Q: What does BEEF-vdW on rev-vdW-DF2 geometries give for an ordered monolayer of the phosphonic acid C12H24F3O3P (R-PO(OH)2 → RPO3H* + H*, R = 12,12,12-trifluorododecyl, H* on a surface anion) on adsorbate-free anatase TiO2(101) (3-molecule cell, 3.88 molecules/nm²) (remark: this kind of calculation missed its lab check; such changes were mostly too negative; protons moved, so the layer isn't quite the equation's product)?
A: The work function change upon coating (vacuum level shift, no band bending) is -0.35 eV.